Within GGA-PBEsol, the band of the symmetric Al-C stretch of CH3 bonded to Al (mixed with the rock of CH3 bonded to Al; one mode per cell) at the reacting site after the step O-H* + AlMe3 → O-AlMe2* + CH4 on a-InGaZnO4 surface at a coverage of 6.9 OH/nm² (1.2 nm² supercell) (remark: not checked against measurements; one small patch, and a learned potential made the glass; the product may have lower forms) is found to have an I_IR per cell (E ⊥ surface) of 0.1 km/mol. The reaction N2H4 → NHNH2* + H* (dissociative adsorption) on bare rutile TiO2(110) (1.15 nm² cell) was studied in RPBE//r2SCAN+rVV10 (remark: not checked against measurements; sensitive to the slab's thickness), where its E_ads before reaction (negative = bound) equals -0.77 eV and its energy change on going from the separated reactants to the product equals -0.18 eV. Within DD-r2SCAN, C on O's site next to La on Hf's site in monoclinic HfO2 (P21/c) (on the O site with 3 Hf neighbours at a mean 2.08 Å, net spin 0 μB at charge +3 and 1 μB at charge +2) (remark: it has rearranged away from the named sites; such values missed their lab check) is found to have a vertical emission energy for radiative electron capture at charge state +3 of 1.80 eV and an E_opt (vertical), electron photoionization to the conduction band from charge +2 of 4.77 eV. hydrogen interstitial defect in a-In-Sc-O, In/Sc = 5/1 (site-averaged value) was studied in r²SCAN (remark: a learned potential made the glass; probably too shallow; leaves out levels buried in the valence band, so may be too shallow), where its occupied KS level of H measured from the conduction-band minimum, q = -1 equals -1.26 eV. interstitial O near the interface of SiO2 on 4H-SiC(11-20) (7.4 Å into the 4H-SiC from interface 2, bonded to 1 C + 1 Si at charge 0, bonded to 4 Si at charge -2) was studied in HSE (remark: one site in one model; a metastable level; this method missed its lab check), where its trap energy E_T − E_V for the -1/-2 transition, with E_V of 4H-SiC equals 1.70 eV, its -1/-2 charge-transition level with respect to the 4H-SiC CBM, positive below it equals 1.44 eV, its E_t − E_v (-1/-2), a-SiO2 equals 3.84 eV and its depth of the (-1/-2) defect level below the conduction band edge of amorphous SiO2 equals 3.64 eV. Within HSE06 on r2SCAN geometries, an H atom (neighbours Ga at 1.70 Å (which has 3 O), Ga at 1.74 Å (3 O); nearest O at 2.65 and 2.74 Å) at an O vacancy holding one H (charge +1; as H on metal; the missing O was bonded to 2 Ga and 1 Zn; nearest metals Ga at 2.0 Å, Ga at 2.0 Å, Zn at 2.6 Å, Ga at 3.1 Å and Ga at 3.3 Å) in amorphous Ga-Zn oxide (Ga:Zn = 5:1) (remark: such values missed their lab check, which had only other elements; a learned potential made the glass) is found to have a ²H QCC (C_Q) of 0.063 MHz and an asymmetry η_Q of the quadrupole coupling tensor of 0.46. the wet-etch step in which aqueous F⁻ breaks the Ge-O bond of Ge(OH)3-OSiH3 (cluster model for SiGe oxide) (1 extra explicit H2O, 1 M etchant, associative mechanism) was studied in r2SCAN-D4/SMD//B3LYP-D4 (remark: this method missed its lab check; with so few waters the separated reactants lie too high, so the etchant seems too reactive), where its relative Gibbs energy of the pre-reactive complex (25 °C, separated reactants as zero) equals -21.3 kJ/mol, its free energy of the Ge–F bond-forming transition state TS1 relative to the isolated reactants at 25 °C equals -13.8 kJ/mol, its Gibbs free energy of the intermediate (adduct) relative to the separated reactants at 25 °C equals -44.6 kJ/mol, its Gibbs free energy of TS2 (Ge–O bond cleavage) relative to the separated reactants at 25 °C equals 8.4 kJ/mol and its relative free energy of the product complex (PC) at 25 °C, with the sum of the isolated reactants set to zero equals -33.0 kJ/mol. Ag_Ga in beta-gallium oxide (charge +1, spin 1/2, on the Ga site with 6 O at a mean 2.00 Å, about C1 symmetry, nucleus: Ga with 6 O at 1.93 to 2.04 Å, 4.97 Å from the atom with the most spin) was studied in PBEsol on HSE06 geometries (remark: the isotropic part lacks core polarization), where its gallium-69 contact hyperfine constant equals -19.3 MHz and its ⁶⁹Ga anisotropic hyperfine parameter b (A∥ = a + 2b) equals 0.66 MHz. Within PBEsol ΔSCF on r2SCAN+rVV10 geometries, a surface Si atom (bonded to 3 Si, and to Si of the adsorbate; level with the adsorbate-free surface's top heavy atom) beside the adsorbed product of the step Si-H* + SiH3(NiPr2) → Si-SiH3* + HNiPr2 on H-terminated Si(110) (one H per top-layer Si atom) (at a coverage of 0.80/nm²) (remark: its lab check passed, but had no case like this; the product may have lower forms) is found to have a Si 2p3/2 binding energy (referenced to the vacuum level of the adsorbate-free surface, calibrated to one measured line) of 104.12 eV and a Si 2p3/2 chemical shift referenced to the substrate's own Si 2p3/2 line of 0.09 eV. Mg_Si–C_i in 4H-silicon carbide (4H polytype, charge -1, spin 1/2, on the quasi-cubic site of Si, about Cs symmetry, nucleus: C with 4 Si at 1.88 to 1.91 Å, 2.7 Å from the atom with the most spin, mean of 2 alike) was studied in DD-PBE0 on HSE06 geometries, where its A_iso(¹³C) equals 52.5 MHz, its dipolar ¹³C hyperfine coupling constant T (A∥ = a_iso + 2T) equals 4.53 MHz and its site spin magnetisation (Voronoi-cell integration) equals 0.049 electrons. SiBrCl2* dissociation to SiBrCl* and Cl* on Mo/Si-terminated t-MoSi2(110) was studied in RPBE//rev-vdW-DF2, where its intrinsic activation energy of the surface step, from the adsorbed reactant equals 0.12 eV. An O atom (bonded to 2 Ga and 2 Zn; 2.86 Å from the defect) at an O vacancy holding one H (charge -1; as H on metal; the missing O was bonded to 1 In and 2 Ga; nearest metals Ga at 1.9 Å, In at 2.0 Å, Ga at 2.5 Å, Zn at 2.7 Å and In at 3.1 Å) in amorphous mixed oxide of indium, gallium and zinc in the atomic proportions 1:2:1 was studied in HSE06 on r2SCAN geometries (remark: such values missed their lab check; a learned potential made the glass; metals trap two of the electrons, and in HSE06 such forms are almost never as stable as charge +1; includes a lasting rearrangement of the glass), where its C_Q(¹⁷O) equals -1.34 MHz. An O atom (bonded to 2 In and 2 Ga at 1.93 to 2.25 Å) in amorphous indium gallium oxide with an atomic In:Ga ratio of 1:2 (sample 6, generated by quenching, no defect introduced) was studied in LAK on r2SCAN geometries (remark: such values missed their lab check; a learned potential made the glass), where its C_Q(¹⁷O) equals 2.98 MHz. the TaBr5* + H* → TaBr4* + HBr* step on Si-terminated TaSi2(10-12) bearing a H precoverage of 13.8 atoms per nm² (1.53 nm² surface supercell) was studied in harmonic transition-state theory on r2SCAN+rVV10//rev-vdW-DF2 (remark: the same calculation in rev-vdW-DF2 missed its lab check on clean surfaces' barriers; it may split as it lands; the surface itself rearranges; the barrier may be too high, as the path starts above the reactants' lowest state; the layer rearranges into a higher form than its reference, and a lower one may exist; may be too fast, as any rise to the separated fragments isn't counted), where its log10 of the forward reaction rate per site in s⁻¹ at unit coverages and 200 °C equals -2.7, its log10 of the forward reaction rate per site in s⁻¹ at unit coverages and 300 °C equals 0.2 and its log10 of the forward reaction rate per site in s⁻¹ at unit coverages and 400 °C equals 2.2. Within r2SCAN + Landauer transport, B at the interface of a Σ13 (320)[001] symmetric tilt bicrystal of fcc Cu (at interstitial sites, 4.34 atoms nm⁻² of solute) (remark: this method missed its lab check on pure metals' clean boundaries; may not be converged) is found to have a solute contribution to the specific grain boundary resistance of 0.206 fΩ m², an areal resistance of 0.324 fΩ m², a mean electron reflection probability of 27.4 % and a Landauer–Büttiker conductance per unit area of 0.8458 ×10¹⁵ S/m². the gas-phase reaction CoCp(CO)2 + Si(OCH3)(OSiH3)3 → Co(CH3O)(CO)2 + Si(OSiH3)3(cyclo[CHCHCHCHCH]) (second reactant: a molecular model of a methoxy group; surface modeled: silica) was studied in ωB97X-D3(BJ), where its S(TS) − S(reactants) at 298 K and 1 bar, triplet path, step 2 of 2, reactants at infinite separation equals -214.3 J/(mol K) and its change in zero-point energy from the separated reactants to the transition state of step 2 in the 2-step triplet path equals -4.0 kJ/mol. Within DD-PBE0 on HSE06 geometries, Ge_Si–Hf_Si in β-silicon nitride (charge -1, spin 1/2, about C1 symmetry, nucleus: Si with 4 N at 1.72 to 1.74 Å, 4.61 Å from the atom with the most spin) (remark: this charge is never the stable one) is found to have a site spin magnetisation (Voronoi-cell integration) of 0.020 electrons. An In atom (neighbours O at 2.11, 2.14, 2.25, 2.30 and 2.47 Å; H at 1.84 Å; nearest metal In at 3.15 Å; 1.84 Å from the defect) at an O vacancy with one H 2.1 Å away (charge -1; as H on metal; the missing O was bonded to 3 In and 1 Zn; the metals nearest to the vacant site are Zn at 1.7 Å, In at 1.7 Å, In at 2.1 Å, In at 2.6 Å and Zn at 3.6 Å) in amorphous mixed oxide of indium, gallium and zinc in the atomic proportions 2:1:2 was studied in LAK on r2SCAN geometries (remark: such values missed their lab check, which had only other elements; a learned potential made the glass; it may ionize in a larger cell; metals trap two of the electrons, and in HSE06 such forms are almost never as stable as charge +1), where its C_Q(¹¹⁵In) equals -314 MHz and its asymmetry η_Q of the quadrupole coupling tensor equals 0.83. Within PBEsol on HSE06 geometries, La_Zr–Y_Zr in monoclinic zirconia (P21/c, no. 14) (charge -1, spin 1/2, about C1 symmetry, nucleus: Y with 7 O at 2.16 to 2.48 Å, part of the defect, 2.17 Å from the atom with the most spin) (remark: this charge is never the stable one; the isotropic part lacks core polarization) is found to have a ⁸⁹Y isotropic hyperfine coupling constant of 5.22 MHz and a ⁸⁹Y dipolar hyperfine coupling constant T (A∥ = A_iso + 2T) of -0.56 MHz. Within r2SCAN on rescaled PBEsol geometries, a freestanding 0.68 nm thick membrane with (111) surface orientation, made of cubic Pt (platinum) (Fm-3m, no. 225) (thickness: 3 atomic layers, top-side adsorbate: ordered O at 7.5 atoms/nm², temperature: 300 K, transport direction: [10-1]) (remark: not checked against measurements) is found to have a G_ball/W of 8.35 G₀/nm, a ballistic conductance per unit area of 0.947 ×10¹⁵ S/m², a ballistic conductance per unit area relative to bulk of 0.466, a ratio of electrical conductivity to that of the bulk for a common constant relaxation time of 0.293 and a ballistic conductance relative to the clean film along the same crystal direction of 0.525. the reaction Al(iPr-amd)(C2H5)* → Al(C2H5)* + iPr-amd* on Al-terminated Ni2Al3(10-11) (iPr-amd: N,N'-diisopropylacetamidinate) was studied in r2SCAN+rVV10//rev-vdW-DF2 (remark: the same calculation in rev-vdW-DF2 missed its lab check), where its intrinsic activation energy of the surface step, from the adsorbed reactant equals 1.28 eV. Within G0W0@ωB97X-D3(BJ)//ωB97X-D3(BJ), gaseous Si(OMe)3(OCH2CF3) (name: trimethoxy(2,2,2-trifluoroethoxy)silane) (remark: not checked against measurements) is found to have a negative of the energy of occupied level 27 relative to vacuum, counted from the highest, degenerate levels grouped of 32.5 eV, a negative of the energy of occupied level 28 relative to vacuum, counted from the highest, degenerate levels grouped of 38.2 eV and a negative of the energy of occupied level 29 relative to vacuum, counted from the highest, degenerate levels grouped of 40.9 eV. Within r2SCAN-D4/SMD//B3LYP-D4, the aqueous cleavage of the Si-O bond of Si(NH2)(OH)2-OSiH3 (a cluster model of silicon oxynitride) by HO2⁻ (keeping its O-O bond) (3 added explicit waters, c(etchant) = 1 mol/L, along the associative path) (remark: this method missed its lab check; the change with temperature is unreliable) is found to have a log₁₀(k_TST/s⁻¹) per bond (80 °C, [etchant] = 1 M) of 6.2. Within LDA, wz-AlN:Sr,Zr with 12.5% Sr and 12.5% Zr as percentages of all cation sites (zero stress, single Al36Sr6Zr6N48 SQS, lowest-energy unconstrained switching path found, 48 f.u. reversed) (remark: not checked against measurements) is found to have an energy barrier to polarisation reversal, ΔE_b of 47.1 meV per formula unit. the reaction of [Ag(H2O)4]⁺ with Br⁻ in water to give dissolved [AgBr(H2O)3] and H2O was studied in ωB97M-V/SMD//B3LYP-D4 with 12 explicit outer waters (remark: this method missed its lab check; the method's mean absolute error on like measurements is 2.5 log units), where its log10 of the association constant at 25 °C equals 3.5 and its standard Gibbs energy of reaction (Δ_rG°) at 25 °C equals -20.1 kJ/mol. An O atom (bonded to 1 In and 2 Ga; to 2 In and 1 Ga without the defect; 1.83 Å from the defect) at interstitial H (charge -1; as a hydroxyl; nearest metals Ga at 2.4 Å, Zn at 2.6 Å, In at 2.8 Å, Ga at 3.0 Å and Ga at 3.1 Å) in amorphous mixed oxide of indium, gallium and zinc in the atomic proportions 2:3:1 was studied in r²SCAN (remark: not checked against measurements; a learned potential made the glass; metals trap two of the electrons, and in HSE06 such forms are almost never as stable as charge +1; includes a lasting rearrangement of the glass; without the cell's charged background, about 0.2 eV higher per unit of positive charge; with the core hole its sign may differ), where its initial-state O 1s core-level binding energy shift relative to the O average in the defect-free film equals 0.06 eV and its change in the atom's initial-state O 1s binding energy on introducing the defect equals 0.49 eV. Within HISS, fluorine interstitial defect in a-Ga-Zn-O, Ga/Zn = 2/1 (site where it relaxes to a fluoride ion in the -1 charge state, F coordinated to Ga (1.92 Å) and Zn (2.09 Å), Fermi level at the CBM, relative to ½F2) (remark: a learned potential made the glass; not checked against measurements; one site in one model) is found to have a formation energy at charge -1 of -4.29 eV. N on O's site in bixbyite In2O3 (Ia-3) (charge +2, spin 1/2, about C1 symmetry, nucleus: In with 5 O at 2.09 to 2.19 Å, 3.45 Å from the atom with the most spin) was studied in r2SCAN on HSE06 geometries (remark: the isotropic part lacks core polarization), where its ¹¹⁵In isotropic hyperfine constant equals -16.4 MHz and its ¹¹⁵In dipolar hyperfine coupling T (A∥ = A_iso + 2T) equals 0.87 MHz. B adatoms on the stepped Ir(211) surface (most favorable site, 1.4 B atoms nm⁻²) was studied in rev-vdW-DF2, where its maximum displacement of the host atoms equals 0.06 Å and its host strain energy E_strain equals 0.13 eV. Within LDA, (In, H) co-doped rutile TiO2 (2 Ti-site In and 2 interstitial H in 8 f.u.) (lowest arrangement found, stress-free, space group Pm, the ideal rutile cell's axes a ≤ b, single domain at 0 K and fixed strain) (remark: the same calculation in r2SCAN+rVV10 missed its lab check; undoped rutile TiO2 comes out much too soft) is found to have a b-axis large-signal dielectric constant κ for a ±1 MV/cm field swing of 71.7, a ΔP_b at 1 MV/cm (stiffer polarity) of 5.59 μC/cm2, an energy-storage density W at E = 1 MV/cm (E ∥ b, stiffer polarity) of 2.68 J/cm³, a b-axis polarization induced by a 1 MV/cm field of the softer polarity of 6.94 μC/cm2 and a stored energy density at 1 MV/cm along the b axis for the softer field polarity of 3.54 J/cm³. InAlP2:Se (space group P-4m2) with Se substituting 1.56% of P, [Se_P] = 3.4×10²⁰ cm⁻³ (ordered alloy, neutral dopants in a periodic supercell, undoped r2SCAN lattice parameters, without SOC) was studied in TASK on r2SCAN geometries (remark: not checked against measurements), where its root-mean-square matrix element for electron scattering by dopants, multiplied by the cell volume, at wavevector transfer 1.11 Å⁻¹ and 0.14 eV from the band edge equals 120 eV Å³. Within ωB97X-D3(BJ), the reactant complex of the gas-phase protolysis Ru(Me-amd)2(CO)2 + (CH3)2NNH2 → Ru(CH3N(CH3)NH)(Me-amd)(CO)2 + HMe-amd (singlet; HMe-amd: N,N'-dimethylacetamidine, Me-amd: N,N'-dimethylacetamidinate) is found to have a distance between the H and N atoms that become bonded in the reaction of 1.58 Å and a H-N Mayer bond order (bond formed by the reaction) of 0.19.